Simulation summary

1. Mn6Ge2P(10-10) slab (P-62m), 10.9 Å film: PBEsol+DMFT highest long-lived on-site d-electron moment in the paramagnetic (PM) phase 3.510 μB, max. instantaneous d moment 3.657 μB
2. InFe2Ti (P4/mmm): r²SCAN+SOC (remark: doubtful) calculated Eg 0.00 eV
3. CuSc4C2Sb (P-6m2), neutral antimony-on-copper antisite defect (Sb_Cu), 32-atom cell: vdW-DF3-opt1 density of states N(E) averaged over approximately EF ± 0.4 eV 0.450 states/eV per atom
4. Ca2GeP2 (Cmc21), neutral germanium vacancy (V_Ge), 30-atom cell, from the pure elements: PBEsol energy of formation 1.38 eV
5. CdSnGe2O6 (C2/c), (010) surface, 10.0 Å film: r2SCAN CBM depth below vacuum 3.87 eV
6. Sb2STe2 (Pm), freestanding sheet, 2 layers: LDA (remark: doubtful) ionisation energy 5.41 eV
7. Sc3PTe (P-1), neutral interstitial oxygen atom (O_i), 30-atom cell: PBEsol density of states N(E) averaged over approximately EF ± 0.4 eV 0.760 states/eV per atom
8. ScYMg14 (P4/mmm): r2SCAN (remark: doubtful: the k-mesh, or the interpolation on it, may be too coarse) unit-cell edge length a 6.935 Å, c 7.713 Å
9. ZnCd3S3Se (Pmm2): HSE06 volume 24.8 Å3/atom
10. post-perovskite RhCaO3: PBEsol+DMFT calculated Eg 0.00 eV
11. GaAlMg2Ba2 (Imma): r2SCAN ΔEf -0.28 eV/atom
12. Ga2CuInO4 (C2/m), neutral copper vacancy (V_Cu), 32-atom cell: r2SCAN mean outward relaxation of the nearest neighbours around the defect 0.177 Å, max. displacement of host atoms 0.454 Å